rhombohedral Rh4Cu(10-11) in R-3m (film thickness 6.9 Å) was studied in PBEsol, where its calculated band gap equals 0.00 eV.

Within PBEsol, tetragonal Tl2SeCl2Br4 in I4/m is found to have a frequency of the lowest Γ-point optical mode (negative values denote imaginary frequencies) of -29.83 1/cm, a ⟨ε∞⟩ of 5.947 and an orientationally averaged refractive index in the long-wavelength limit of 2.439.

Within rVV10, a neutral titanium vacancy (V_Ti) in trigonal ZrTiSnS6 in P3m1 (supercell size: 36 atoms) (remark: doubtful: the moment doesn't fit the electron count, so bands are partly filled on this k-mesh) is found to have a net spin magnetization integrated over the cell of 0.667 μ_B and a highest spin moment of any atom of 0.106 μ_B.

Within SevenNet-l3i5 (machine-learned potential), cubic RhCoZnAl(110) in F-43m (film thickness 6.2 Å) is found to have a surface energy of 1.68 J/m².

Within PBEsol, Te substituting for S in Fr2MgS2 in Ibam (1 in 12) is found to have a substitution energy E_sub of 0.80 eV.

rutile vanadium dioxide was studied in MS0 (remark: doubtful: the cell isn't fully relaxed), where its electronic density of states near the Fermi level (within about 0.4 eV) equals 0.577 states/eV per atom, its spin polarisation of the electronic states near the Fermi level equals 99.99 % and its highest spin moment of any atom equals 1.129 μ_B.

A gallium atom occupying a zinc lattice site (Ga_Zn) (14-fold site) in monoclinic LaPd4Zn8 in C2/m (1/16 substitution) was studied in PBEsol, where its substitution energy E_sub equals -0.30 eV.

A neutral lanthanum vacancy (V_La) in tetragonal LaCo2B2 in I4/mmm (supercell size: 25 atoms) was studied in LDA, where its electronic density of states near the Fermi level (within about 0.4 eV) equals 0.424 states/eV per atom.

Within SCAN0, triclinic InGa5Al2Sb8 in P1 is found to have a calculated largest Eg near the Fermi energy of 1.228 eV and a calculated E_LUMO − E_HOMO of 1.228 eV.

Within HSE06, tetragonal LiAgSO4(100) in I-4 (film thickness 12.7 Å) is found to have a calculated lowest direct bandgap of 4.711 eV.

monoclinic Fe2Pt2Ni7 in C2/m was studied in r²SCAN, where its E_f equals -0.09 eV atom⁻¹.

Within MEAM (force field), tetragonal V4Co5 in I4/mmm is found to have a frequency of the lowest Γ-point optical mode (negative values denote imaginary frequencies) of 124.0 1/cm.

A tellurium atom occupying a bismuth lattice site (Te_Bi) in monoclinic Cu2BiO4 in C2/c (1/4 substitution) was studied in SevenNet-0 (machine-learned potential), where its substitution energy E_sub equals 1.01 eV.

A sheet of monoclinic HfS2Cl2 in C2/m (2L) was studied in optB86b-vdW, where its ionization energy equals 6.18 eV.

A sodium atom occupying a silicon lattice site (Na_Si) in tetragonal zinc silicate in I-42d (1/6 substitution) was studied in LC-ωPBE (remark: doubtful), where its calculated largest Eg near the Fermi energy equals 3.569 eV. When undoped Zn2SiO4 (willemite, R-3) is measured, the band gap is 5.4 eV.

An iridium atom occupying a copper lattice site (Ir_Cu) in cubic Ti4Cu2O in Fd-3m (1/8 substitution) was studied in r²SCAN, where its lattice parameter along the a axis equals 11.42 Å, its average distance from the impurity site to the 12 nearest atoms equals 2.737 Å and its relative variation of the volume per atom equals 0.829 %.

The neutral hydrogen self-interstitial (H_i) in rhombohedral CeC3O6H3 in R3m (supercell size: 26 atoms) was studied in OFR2, where its electronic density of states near the Fermi level (within about 0.4 eV) equals 0.214 states/eV per atom, its spin polarisation of the electronic states near the Fermi level equals 90.29 %, its net spin magnetization integrated over the cell equals 1 μ_B and its highest spin moment of any atom equals 0.522 μ_B.

Within HSE06, tetragonal Ti5Ru4Zn(101) in P4/mmm (film thickness 9.0 Å) is found to have a WF of 3.54 eV.

Within BEEF-vdW, a neutral Cl vacancy (3-fold site) in NaAgCl6 in P-1 (32-atom cell) is found to have a net spin magnetization integrated over the cell of 1.002 μ_B and a highest spin moment of any atom of 0.296 μ_B.

A (110) film of HfTiMnRh (approx. thickness 9 Å, Re instead of the outermost Mn) was studied in PBEsol, where its nearest-neighbor distance averaged over all atoms equals 2.585 Å, its separation of the outermost nuclei along the surface normal equals 6.874 Å and its nearest-neighbour distance from a substitution site to the rest of the slab equals 2.522 Å.

Within WC, the (111) face of cubic lithium hexahydridoplatinate(IV) in Fm-3m (film thickness 15.3 Å) is found to have an E_vac − E_CBM of 3.14 eV.

A15 V3Ge was studied in HSE12s, where its electronic density of states near the Fermi level (within about 0.4 eV) equals 0.896 states/eV per atom.

A sheet of hexagonal zirconium ditelluride in P63mc (2L) was studied in r²SCAN+D3(BJ) (remark: doubtful: the result may have an error that comes from the set-up or the analysis), where its WF equals 4.96 eV.

Within PBEsol, neutral nitrogen in an interstitial position (N_i) in monoclinic YScHf2P4 in P2/m (32-atom host supercell, chemical potentials taken from the elemental phases) is found to have a formation enthalpy of 0.87 eV.